First-principles data

cubic Rb$_{3}$AuO(100)/cubic RbF(100) heterointerface by r2SCAN+rVV10 with HSE06 band edges => VBO (film − the substrate) 4.69 eV, CBO (film − the substrate) -2.07 eV
cubic SrTe(100)/cubic PbTe(100) heterointerface, fit 2 by r2SCAN+rVV10 with HSE06 band edges => VBO (film − the substrate) -0.156 eV, CBO (film − the substrate) 1.66 eV
rock-salt LiF(100)/SiC(100) (F$\bar{4}$3m) heterointerface by r2SCAN+rVV10 with HSE06 band edges => VBO (film − the substrate) -5.97 eV, CBO (film − the substrate) 3.65 eV
F-43m ZnTe(110) on I-42d AgGaS2(101) by r2SCAN+rVV10 with HSE06 band edges => VBO (film − the substrate) 0.636 eV, CBO (film − the substrate) 0.399 eV
P42/mnm MgF2(100) on P42/mnm TiO2(100), fit 2 by r2SCAN+rVV10 with HSE06 band edges => VBO (film − the substrate) -3.12 eV, CBO (film − the substrate) 3.14 eV
orthorhombic P(010)/tetragonal BaTiO$_{3}$(110) heterointerface by r2SCAN+rVV10 with HSE06 band edges => VBO (film − the substrate) 3.25 eV, CBO (film − the substrate) 0.361 eV
cubic BaSe(100)/cubic Na$_{2}$Se(110) heterointerface by r2SCAN+rVV10 with HSE06 band edges => VBO (film − the substrate) 0.0666 eV, CBO (film − the substrate) -0.213 eV
cubic LiBr(100)/monoclinic InGa$_{3}$N$_{4}$(010) [wurtzite (11-20)] heterointerface by r2SCAN+rVV10 with HSE06 band edges => VBO (film − the substrate) -1.41 eV, CBO (film − the substrate) 2.53 eV
TiO$_{2}$(110) (P4$_{2}$/mnm)/trigonal Te(10$\bar{1}$0) heterointerface, fit 2 by r2SCAN+rVV10 with HSE06 band edges => VBO (film − the substrate) -3.00 eV, CBO (film − the substrate) -0.0383 eV
rhombohedral Cs$_{2}$O(10$\bar{1}$4)/cubic CsPbCl$_{3}$(100) heterointerface by r2SCAN+rVV10 with HSE06 band edges => VBO (film − the substrate) 0.559 eV, CBO (film − the substrate) 1.27 eV
tetragonal Bi$_{2}$OS$_{2}$(001)/zinc-blende BeTe(100) heterointerface by r2SCAN+rVV10 with HSE06 band edges => VBO (film − the substrate) -1.31 eV, CBO (film − the substrate) -2.76 eV
Fd-3m Si(111) on P41212 SiO2(101) by r2SCAN+rVV10 with HSE06 band edges => VBO (film − the substrate) 4.17 eV, CBO (film − the substrate) -2.27 eV; vs measured: the interface of Si with SiO2 (amorphous): valence band offset 4.6 eV (Si's edge is the higher, film), conduction band offset 3.15 eV (SiO2's edge is the higher, film, internal photoemission)
cubic LiCl(100)/TiSi2-type RuAl$_{2}$(101) heterointerface by r2SCAN+rVV10 with HSE06 band edges => VBO (film − the substrate) -3.85 eV, CBO (film − the substrate) 3.45 eV
F-43m CdTe(111)B on P-3m1 BaMg2Sb2(0001) by r2SCAN+rVV10 with HSE06 band edges => VBO (film − the substrate) -0.458 eV, CBO (film − the substrate) -0.333 eV
R-3c Fe2O3(01-12) on R-3 MgTiO3(01-12), fit 2 by r2SCAN+rVV10 with HSE06 band edges => VBO (film − the substrate) 1.15 eV, CBO (film − the substrate) -0.669 eV
α-Li$_{3}$N(10$\bar{1}$0)/rhombohedral KPrO$_{2}$(10$\bar{1}$4) heterointerface by r2SCAN+rVV10 with HSE06 band edges (remark: 4f levels left out) => VBO (film − the substrate) 1.93 eV, CBO (film − the substrate) -1.09 eV
hexagonal GaN(10$\bar{1}$0)/rhombohedral B(01$\bar{1}$2) heterointerface by r2SCAN+rVV10 with HSE06 band edges => VBO (film − the substrate) -1.80 eV, CBO (film − the substrate) -0.657 eV
orthorhombic Sr$_{2}$Ta$_{2}$O$_{7}$(010)/β-ZrMo$_{2}$O$_{8}$(001) heterointerface by r2SCAN+rVV10 with HSE06 band edges => VBO (film − the substrate) 0.606 eV, CBO (film − the substrate) 0.633 eV
cubic SrF$_{2}$(110)/SiO$_{2}$(100) (P4$_{1}$2$_{1}$2) heterointerface, fit 2 by r2SCAN+rVV10 with HSE06 band edges => VBO (film − the substrate) -0.706 eV, CBO (film − the substrate) 0.809 eV
cubic K$_{2}$SiF$_{6}$(111)/palmierite-type Sr$_{3}$V$_{2}$O$_{8}$(0001) heterointerface by r2SCAN+rVV10 with HSE06 band edges => VBO (film − the substrate) -3.75 eV, CBO (film − the substrate) 1.22 eV
P63/mmc LiO(10-10) on Fm-3m LiF(100) by r2SCAN+rVV10 with HSE06 band edges => VBO (film − the substrate) 4.46 eV, CBO (film − the substrate) -3.03 eV
tetragonal ZnF$_{2}$(100)/tetragonal LaOBr(001) heterointerface by r2SCAN+rVV10 with HSE06 band edges => VBO (film − the substrate) -2.45 eV, CBO (film − the substrate) -1.33 eV
Pmc21 ScAlN2(100) [wurtzite (11-20)] on R-3m LaCuO2(01-12) by r2SCAN+rVV10 with HSE06 band edges => VBO (film − the substrate) -0.0395 eV, CBO (film − the substrate) 0.354 eV
monoclinic TaON(11$\bar{1}$)/monoclinic HfO$_{2}$(11$\bar{1}$) heterointerface by r2SCAN+rVV10 with HSE06 band edges => VBO (film − the substrate) 1.08 eV, CBO (film − the substrate) -1.51 eV
rhombohedral MnTiO$_{3}$(0001)/cubic CdTe(111)B heterointerface by r2SCAN+rVV10 with HSE06 band edges => VBO (film − the substrate) -0.807 eV, CBO (film − the substrate) 1.26 eV
cubic BaSnO$_{3}$(110)/perovskite CaSnO$_{3}$(001) heterointerface by r2SCAN+rVV10 with HSE06 band edges => VBO (film − the substrate) -0.00258 eV, CBO (film − the substrate) -1.63 eV
hexagonal BN(0001)/cubic InAs(110) heterointerface by r2SCAN+rVV10 with HSE06 band edges => VBO (film − the substrate) -1.54 eV, CBO (film − the substrate) 3.68 eV
hexagonal CdS(10$\bar{1}$0)/tetragonal Ba$_{2}$HfS$_{4}$(001) heterointerface, fit 2 by r2SCAN+rVV10 with HSE06 band edges => VBO (film − the substrate) -0.610 eV, CBO (film − the substrate) -0.0416 eV
monoclinic MgWO$_{4}$(010)/monoclinic ZnWO$_{4}$(010) heterointerface by r2SCAN+rVV10 with HSE06 band edges => VBO (film − the substrate) 0.0274 eV, CBO (film − the substrate) 0.493 eV
cubic GaSb(110)/cubic PbTe(100) heterointerface by r2SCAN+rVV10 with HSE06 band edges => VBO (film − the substrate) 0.708 eV, CBO (film − the substrate) 0.937 eV
Fm-3m KF(100) on Fm-3m PbS(100) by r2SCAN+rVV10 with HSE06 band edges => VBO (film − the substrate) -4.24 eV, CBO (film − the substrate) 3.71 eV
rhombohedral Al$_{2}$O$_{3}$(01$\bar{1}$2)/trirutile MgTa$_{2}$O$_{6}$(101) heterointerface by r2SCAN+rVV10 with HSE06 band edges => VBO (film − the substrate) -1.67 eV, CBO (film − the substrate) 2.08 eV